Formula, Case, Functional, Remark, Result
H-terminated Si(001)-(2×1), "reaction SnH4(g) + H* → SnH3* + H2(g) (exchange with a surface group; the molecule's Sn atom gives one of its own H atoms to the leaving group, and takes the surface's) at a surface Si atom, 2.36 nm² surface cell", HSE06-D3(BJ)//r2SCAN+rVV10, not checked against measurements, "adsorption energy before reaction (negative if bound) -0.37 eV; reaction energy after desorption of the gaseous product, relative to the separated reactants -0.62 eV; E(adsorbed products) − E(separated reactants), before desorption -0.67 eV; product desorption energy 0.05 eV"
α-cristobalite SiO2(101) with 4.9 single silanols per nm², "reaction O-H* + Si2H6 → O-SiH2(SiH3)* + H2 (first ligand exchange), 1.63 nm² cell", RPBE//r2SCAN+rVV10, not checked against measurements, "reactant adsorption energy (negative if bound) 0.25 eV; ΔE from infinitely separated reactants to infinitely separated products -0.41 eV; energy of reaction with all products still adsorbed, relative to the isolated reactants -0.34 eV; gaseous product desorption energy -0.07 eV"
"hydrogen-terminated (100) surface of Si0.5Ge0.5 (2×1 reconstruction, one H per dimer atom)", "reaction Si-H* + Hf(NMe2)4 → Si-Hf(NMe2)3* + HNMe2 (ligand exchange on a hydrogen-ended surface), 1.22 nm² surface cell", HSE06-D3(BJ)//r2SCAN+rVV10, not checked against measurements; one random arrangement of the alloy, "adsorption energy before reaction (negative if bound) -0.83 eV; reaction energy after desorption of the gaseous product, relative to the separated reactants -0.43 eV; E(adsorbed products) − E(separated reactants), before desorption -0.71 eV; product desorption energy 0.28 eV"